Calculated properties

Q: What does r²SCAN give for a Si dangling bond (backed by two N and one O) with added S near the interface of SiO2 on Si3N4 (0.7 Å from interface 2 on the amorphous Si3N4 side) (remark: one site in one model; one charge is only metastable; a lower structure may be missing; the passivant also bonds to other atoms; a nearby site is lower; a lower state of another sort isn't counted; the same calculation in HSE06 missed its lab check)?
A: The thermodynamic transition level ε(+1/0) relative to the valence band maximum of amorphous Si3N4 is -0.77 eV.